{"compound": "O vacancy near the interface of monoclinic HfO₂ with its (001) face on amorphous SiO₂", "system": "0.7 Å from interface 1 on the m-HfO₂ side, 2-fold Hf-coordinated site", "method": "DFT-r2SCAN", "remark": "one site in one model; shallow levels aren't counted", "stable charge with the Fermi level at the VBM of monoclinic HfO2 [e]": 2, "stable charge with the Fermi level at the CBM of monoclinic HfO2 [e]": 0.00}